Computed values

formula	system	theory	remark	result
Sr-substituted polar orthorhombic HfO2 with Sr on 6.25% of cation sites and 3.12% of the O sites vacant to compensate it	biaxially strained (+2%) (111) film, single Hf30Sr2O62 SQS, coherent polarization reversal by exchange of the polar and nonpolar spacer layers	PBEsol	not checked against measurements; the polar phase is strongly distorted	polarization switching barrier 48.1 meV per formula unit; end-point energy difference of the switching path (final minus initial) at fixed dopant arrangement 34.0 meV per formula unit; P_s = ΔP/2 along the c axis 32.1 μC/cm²
polar orthorhombic (Pca21) HfO2 with Tm on 6.25% of the cation sites and compensating vacancies on 1.56% of the O sites	stress-free, one quasi-random Hf30Tm2O63 cell, lowest unconstrained path found for polarization reversal in 32 formula units	PBEsol	not checked against measurements	polarization switching barrier 51.5 meV per formula unit
polar orthorhombic HfO2 (space group 29) with a cation-site Sn fraction of 6.25%	(001)-oriented film at +2% epitaxial strain, biaxial, one Hf30Sn2O64 special quasirandom structure, uniform switching through the Pbcm phase, oxygen ions passing through the cation planes	LDA	not checked against measurements	polarization switching barrier 160.3 meV per formula unit; end-point energy difference of the switching path (final minus initial) at fixed dopant arrangement 0.2 meV per formula unit; P_s = ΔP/2 along the c axis 71.0 μC/cm²
wurtzite AlN co-doped with Zn (16.7% of cation sites) and Ti (16.7% of cation sites)	-1% biaxially strained (0001) film, disorder represented by a single Al32Zn8Ti8N48 SQS, concerted polarization flip through the flat-layered hexagonal structure	LDA	not checked against measurements	polarization switching barrier 371.7 meV per formula unit; end-point energy difference of the switching path (final minus initial) at fixed dopant arrangement -2.4 meV per formula unit; P_s = ΔP/2 along the c axis 135.3 μC/cm²
Er-substituted polar orthorhombic HfO2 with Er on 6.25% of cation sites and 1.56% of the O sites vacant to compensate it	(111) thin film, in-plane biaxial strain -2%, one Hf30Er2O63 quasirandom supercell, homogeneous ferroelectric switching with the path passing through the tetragonal polymorph	r2SCAN+rVV10	not checked against measurements	polarization switching barrier 56.8 meV per formula unit; end-point energy difference of the switching path (final minus initial) at fixed dopant arrangement 18.2 meV per formula unit; P_s = ΔP/2 along the c axis 52.7 μC/cm²; out-of-plane component of the spontaneous polarization (P_s) 31.4 μC/cm²
wurtzite GaN with Mg on 6.25% of the cation sites and W on 2.08% of the cation sites	stress-free, one quasi-random Ga44Mg3WN48 cell, lowest unconstrained path found for polarization reversal in 48 formula units	r²SCAN	not checked against measurements	polarization switching barrier 101.3 meV per formula unit
anion-doped polar o-Hf0.5Zr0.5O2 with 3.12% of the anion sites occupied by N and 1.56% of the O sites vacant as charge compensation	(111)-oriented film at +2% epitaxial strain, biaxial, one Hf16Zr16O61N2 special quasirandom structure, uniform switching through the Pbcm phase, oxygen ions passing through the cation planes	LDA	not checked against measurements	polarization switching barrier 178.4 meV per formula unit; end-point energy difference of the switching path (final minus initial) at fixed dopant arrangement 10.7 meV per formula unit; P_s = ΔP/2 along the c axis 69.8 μC/cm²
polar Pca2₁ ZrO2 with cation-site fractions of 6.25% Mg and 12.5% Nb	no applied stress, Zr26Nb4Mg2O64 quasirandom supercell (one configuration), homogeneous reversal via polar-spacer layer interchange	r²SCAN	not checked against measurements; another path to the same state is lower	polarization switching barrier 43.5 meV per formula unit
Lu-substituted polar orthorhombic Hf0.5Zr0.5O2 with Lu on 6.25% of cation sites and 1.56% of the O sites vacant to compensate it	biaxially strained (0%) (111) film, single Hf15Zr15Lu2O63 SQS, coherent polarization reversal by exchange of the polar and nonpolar spacer layers	HSE06 on r2SCAN+rVV10 geometries	not checked against measurements	polarization switching barrier 48.0 meV per formula unit
In-substituted polar orthorhombic HfO2 with In on 6.25% of cation sites and 1.56% of the O sites vacant to compensate it	(111) thin film, in-plane biaxial strain 0%, one Hf30In2O63 quasirandom supercell, homogeneous ferroelectric switching with the path passing through the tetragonal polymorph	PBEsol	not checked against measurements	polarization switching barrier 61.7 meV per formula unit; end-point energy difference of the switching path (final minus initial) at fixed dopant arrangement -0.9 meV per formula unit; P_s = ΔP/2 along the c axis 50.5 μC/cm²
polar orthorhombic (space group No. 29) Hf0.5Zr0.5O2 with La on 6.25% of cation sites, compensating V_O on 1.56% and uncompensated V_O on 1.56% of O sites	stress-free, one Hf15Zr15La2O62 SQS, homogeneous ferroelectric reversal, oxygen shifting across the cation planes via the Pbcm phase	r2SCAN+rVV10	not checked against measurements; an electronic state is unsure	polarization switching barrier 133.8 meV per formula unit; end-point energy difference of the switching path (final minus initial) at fixed dopant arrangement 3.8 meV per formula unit; P_s = ΔP/2 along the c axis 69.6 μC/cm²
wurtzite AlN with Ca on 4.17% of the cation sites and Sn on 4.17% of the cation sites	stress-free, one quasi-random Al44Ca2Sn2N48 cell, uniform polarization reversal through the layered hexagonal structure	HSE06 on r2SCAN+rVV10 geometries	not checked against measurements	polarization switching barrier 234.7 meV per formula unit